Computed values

## tetragonal Sr2TiPbO6 (strontium titanium lead oxide) (space group P4/mmm, no. 123)
DFT-PBEsol results
remark: doubtful
electron effective mass: 0.31 m_e

## In3GaO6 (space group R3)
r2SCAN+rVV10 results
electron effective mass: 0.19 m_e

## CdZnTe2 (space group R3m)
revPBE+D3(BJ) results
electron effective mass: 0.08 m_e

## Li3PS4 (space group I-42m), +2% uniaxial strain along [110]
optB88-vdW results
remark: doubtful
electron effective mass: 1.14 m_e